First-principles data

Formula & Space group & System & Method & Remark & Result \\
\hline
aqueous cleavage of the Si-N bond of Si(NH2)-NH at a corner of the cage Si4(NH)6, whose other corners bear H (a cluster model of silicon nitride) by water & - & model with 3 extra explicit waters, reacting associatively in pure water & ωB97M-V/C-PCM//B3LYP-D4 & this method missed its lab check; the change with temperature is unreliable; ωB97M-V's Si-N barriers are far below those from measured etch rates & log₁₀(k_TST/s⁻¹) per bond (pure H₂O, 80 °C) -1.4; log₁₀(k_TST/s⁻¹) per bond (pure H₂O, 160 °C) -0.3 \\
gas-phase reaction Hf(NMe2)3(OAc) → Hf(NMe2)3 + OAc & - & - & a collision-limit estimate on r2SCAN-D4//PBE0-D3(BJ) & not checked against measurements; the functionals disagree widely & log10 of an upper bound on the high-pressure rate constant in s⁻¹ at 200 °C -38.1; log10 of an upper bound on the high-pressure rate constant in s⁻¹ at 300 °C -28.0; log10 of an upper bound on the high-pressure rate constant in s⁻¹ at 400 °C -20.9 \\
HfZrO4 & Pc & Br migration by the interstitial mechanism, an ordered alloy, path: the lowest for long-range travel along one line, charge +1 & DFT-HSE06 & a rival form or path lies close; not checked against measurements & pressure derivative of the migration barrier, dE_m/dP -1.2 Å^3; dE_m/dε for in-plane biaxial strain, (001) plane (ε > 0 in tension) 115 meV/%; strain sensitivity of the diffusion (migration) barrier, ∂Em/∂ε, uniaxial stress along [100], tension positive 33 meV/% \\
amorphous mixed oxide of indium, gallium and zinc in the atomic proportions 1:3:2 & - & Ga atom (bonded to 4 O; 3.22 Å from the defect) at an O vacancy (charge 0; the missing O was bonded to 2 In and 1 Ga; nearest metals In at 1.6 Å, Ga at 1.9 Å, In at 2.0 Å, Ga at 3.2 Å and Ga at 3.2 Å) & DFT-r2SCAN & not checked against measurements; a learned potential made the glass; with the core hole its sign may differ & initial-state Ga 1s core-level shift (CLS) from the mean Ga binding energy in the defect-free film 0.16 eV; Ga 1s binding energy shift in the initial-state approximation, relative to the same atom without the defect 0.17 eV \\
amorphous mixed oxide of indium, gallium and zinc in the atomic proportions 2:3:1 & - & In atom (neighbours O at 2.08, 2.13, 2.16, 2.22 and 2.22 Å; nearest metal Zn at 3.22 Å; 2.46 Å from the defect) at an O vacancy (charge +1; the missing O was bonded to 2 In and 1 Ga; nearest metals Ga at 1.8 Å, In at 2.5 Å, In at 2.5 Å, Zn at 2.9 Å and Ga at 3.0 Å) & DFT-r2SCAN & a learned potential made the glass; it may ionize in a larger cell; this form is never the stable one in HSE06 & site-projected s spin magnetisation (PAW sphere) 0.013 electrons; α minus β p-electron population in the atom's PAW sphere 0.005 electrons; d spin density integrated over the atom's PAW sphere 0.004 electrons \\
α-In2Se3-type monolayer of Ga2S3 in its polar form & - & the polar form is taken with its fourfold metal below and sixfold above, doped by two symmetric gates, carriers at 300 K, atoms held fixed & DFT-PBEsol & not checked against measurements; rough if the carriers fill a light pocket & EF − E_VBM at a hole doping of 10×10¹³ cm⁻² -52 meV; EF − E_VBM at a hole doping of 3×10¹³ cm⁻² 4 meV; EF − E_VBM at a hole doping of 1×10¹³ cm⁻² 39 meV; Fermi level (CBM set to zero) when doped with 1×10¹³ electrons per square centimetre -6 meV; Fermi level (CBM set to zero) when doped with 3×10¹³ electrons per square centimetre 48 meV \\
an isolated pair of neutral P and Pb atoms & - & lowest electronic state found, relative to the separate atoms & scalar-relativistic Hartree-Fock & not checked against measurements & pair potential V(r) at r = 0.3 Å 7304.8 eV; pair potential V(r) at r = 0.35 Å 4942.3 eV; pair potential V(r) at r = 0.4 Å 3453.8 eV; pair potential V(r) at r = 0.45 Å 2465.1 eV; pair potential V(r) at r = 0.5 Å 1799.2 eV; pair potential V(r) at r = 0.6 Å 1025.4 eV \\
α-quartz SiO2 & - & C-for-O substitution, charge -2, atom: C with 3 Si at 1.75 to 1.78 Å, part of the defect & r2SCAN ΔSCF & such values missed their lab check & C 1s core-level shift with respect to C_Si in the 0 charge state -12.38 eV; initial-state C 1s binding-energy shift with respect to the C_Si defect with charge 0 -11.24 eV; final-state contribution to the C 1s core-level shift relative to C on the Si site in charge state 0 -1.14 eV \\
aqueous cleavage of the Si-O bond of SiF3-OAs(OH)2 (a cluster model of arsenic-doped oxide) by water (helped by H3PO4) & - & 3 added explicit waters, c(etchant) = 1 mol/L, along the associative path & r2SCAN-D4/SMD//B3LYP-D4 & this method missed its lab check; in ωB97M-V/SMD it lies below a neighboring minimum, so is no barrier from that side & TS4 Gibbs energy ΔG referenced to the separate reactants at 25 °C (Si–O bond rupture) 23.2 kJ/mol \\
single Zr vacancy on Zr3Al(110) (L12 structure, Al/Zr termination) & - & ideal bulk truncation, energetically most favorable termination & RPBE & the same calculation in r2SCAN missed its lab check on pure metals' adatoms; its lowest form is Al vacancy plus Al on Zr's site; this ideal face wouldn't be stable in equilibrium & migration energy along [001] 1.55 eV; activation energy for diffusion along [001] (formation + migration), stoichiometric crystal at 300 °C 1.81 eV; diffusion barrier along [001] measured from the lowest-energy metastable state on the pathway 1.27 eV; barrier height for migration crosswise to [001] 2.07 eV; E_f + Em, diffusion ⊥ [001], stoichiometric, 300 °C 2.33 eV; energy barrier for migration transverse to [001] from the lowest metastable minimum on the path 1.79 eV \\
P21/c monoclinic phase of HfO2 with Ge dopants occupying 25% of cation sites & - & relaxed lattice parameters and positions (zero stress), one Hf24Ge8O64 SQS, no configurational averaging & r2SCAN+rVV10 & the monoclinic phase is strongly distorted & mean Born effective charge on Ge atoms 4.37 e; mean Born effective charge on Hf atoms 5.12 e; mean Born effective charge on O atoms -2.47 e \\
polar Pca2₁ phase of HfO2 with 3.12 cat.% Sc and F on 1.56% of anion sites & - & unstressed, one Hf31ScO63F SQS, uniform polarization inversion, SA-type oxygen displacement across the cation planes, Pbcm structure on the path & r2SCAN+rVV10 & - & average anion displacement during polarization switching, measured against the cations 0.692 Å; effective anion charge averaged over the switching path -2.01 e \\
surface step CCHO* + O* → CCO* + OH* on the (211) face of iridium & - & - & RPBE//rev-vdW-DF2 & - & activation barrier with respect to the separately adsorbed reactants 1.44 eV \\
solution-phase reaction HF + GeH2(OH)(GeH3) → H2 + GeHF(OH)(GeH3) (solvent: water) & - & non-ionized species at 1 mol·L⁻¹ in pure water, solvent not modeled explicitly & r2SCAN-D4/SMD//B3LYP-D4 & checked against only a few measurements; the continuum hydrates HF too weakly & G(products) − G(reactants) at 25 °C -58.4 kJ/mol \\
cyclo[CH(O)CH2CH2CHCHCH2CH2CH]_ad + O_ad → cyclo[C(O)CH2CH2CHCHCH2CH2CH]_ad + OH_ad on the (111) surface of Cu & - & - & harmonic transition-state theory on optB88-vdW//rev-vdW-DF2 & the same calculation in rev-vdW-DF2 missed its lab check on barriers & lg(kf/s⁻¹) at 200 °C, site-normalised, unit coverages 5.2; lg(kf/s⁻¹) at 300 °C, site-normalised, unit coverages 6.6; lg(kf/s⁻¹) at 400 °C, site-normalised, unit coverages 7.7; log10 kb (s⁻¹ per site, unit coverages) at 300 °C -2.0 \\
an O vacancy with added N near the interface of amorphous Al2O3 on amorphous InGa3Zn2O8 & - & 0.7 Å into the amorphous Al2O3 from interface 1 & DFT-r2SCAN & one site in one model; a lower structure may be missing; not checked against measurements & E_bind of N (isolated-atom reference, positive = stable against loss of the atom), EF at the amorphous InGa3Zn2O8 CBM 4.01 eV \\
beta-SiC & - & Cl-for-C substitution, net charge +1 per defect, number density 1 x 10^20/cm^3, scattering by free charge carriers excluded & PBEsol (partly with r2SCAN force constants) + T-matrix and Boltzmann transport & the same calculation in r2SCAN missed its lab check on dopants that give free carriers; the defect's scattering is probably a little low; may not be converged in the phonon mesh; from a small supercell, whose images affect the defect strongly & κph at T = 200 K 338 W m-1 K-1; κph at T = 400 K 167 W m-1 K-1; κph at T = 600 K 116 W m-1 K-1 \\
β-Si3N4(0001) with 6.0 NH2 and 6.0 NH per nm² & - & band of the rock of NH2 bonded to Si (one mode per cell) at the reacting site before the step N-H* + SiH3(NiPr2) → N-SiH3* + HNiPr2, 1.5 nm² cell & r2SCAN+rVV10 & such values missed their lab check in r2SCAN+rVV10; less sure, as it couples to atoms that were held & ω_harm 853 1/cm; harmonic frequency ω of the deuterated analog (D for H) 646 1/cm \\
N_S–V_S complex with both defects in the same S plane of free-standing monolayer 2H-WS2 & - & - & DFT-HSE06 & - & ground-state charge for electron chemical potential at midgap -1 e; highest stable charge state 0.00 e; q_min (stable charge states) -1 e \\
a-In-Ga-O (cation ratio In:Ga = 1:1) & - & Ga atom (bonded to 5 O; to 4 O without the defect; 2.78 Å from the defect) at an O vacancy (charge +2; the missing O was bonded to 2 In and 1 Ga; nearest metals In at 2.2 Å, In at 2.4 Å, Ga at 2.8 Å, Ga at 3.1 Å and Ga at 3.4 Å) & LAK on r2SCAN geometries & such values missed their lab check; a learned potential made the glass; includes a lasting rearrangement of the glass; the sign means little, as η is near 1 & C_Q (e²qQ/h) of ⁷¹Ga -20.5 MHz \\
otherwise clean Si(001)-2×1 & - & reaction H* + H* → H2(g) (recombinative desorption) at neighbouring atoms of two dimers in one row (Si-H and Ge-H), 2.36 nm² cell & r2SCAN+rVV10 & this method missed its lab check on barriers; the reference surface relaxed to a lower form & activation energy Ea 1.91 eV; reverse activation barrier measured from the adsorbed final state 0.46 eV \\
(0001)-oriented wurtzite Al0.67Sc0.33N between short-circuited silicon-terminated NiSi2(111) electrodes & - & 8 cation planes thick, ordered alloy with zigzag chains of the rarer cation, fluorite-type NiSi2 strained to fit the film, abrupt single-domain model, polarized from bottom to top, with one N vacancy in the outermost layer at the bottom interface, one per 83 Å², neutral cell, planes counted from the interface that the polarization points away from & r2SCAN+rVV10 & not checked against measurements & band shift ΔE in cation layer 7 (defective minus pristine, Fermi levels aligned) 0.01 eV; band shift ΔE in cation layer 8 (defective minus pristine, Fermi levels aligned) 0.01 eV \\
diamond cubic Si & Fd-3m & substitutional Tc dopant, charge 0, spin 1/2, about D2d symmetry, nucleus: Si with 4 Si at 2.35 to 2.36 Å, 3.86 Å from the atom with the most spin, mean of 4 alike & DD-PBE0 on HSE06 geometries & - & local spin population from Voronoi analysis 0.023 electrons \\
GaN(0001), with OH on three in four of the top Ga atoms and H2O on the rest, after adsorbing 5.7 HF per nm² & - & reaction HF(g) → HF(surface, split or whole), 1.05 nm² cell & rev-vdW-DF2//r2SCAN+rVV10 & not checked against measurements; a rebuilt layer, which a real surface needn't reach; the polar slab has an unscreened field; the starting surface has a lower form & cumulative average reaction energy up to this coverage, starting from zero -0.91 eV; mean reaction energy between 3.8 nm⁻² and this coverage -0.86 eV \\